monoclinic ZrO2 (P21/c), Sc on Zr's site next to Sc on Zr's site, in its lowest form at each charge by DD-r2SCAN (remark: the pair may not be bound; its two charges lie on unlike sites or axes; not checked against measurements) => (0/2-) level relative to the valence band maximum 1.58 eV, pressure coefficient of the (0/-2) transition level relative to the valence band maximum 8 meV/GPa, shift per unit pressure of the (0/-2) trap depth measured from the conduction band edge, E_C − E_T -6 meV/GPa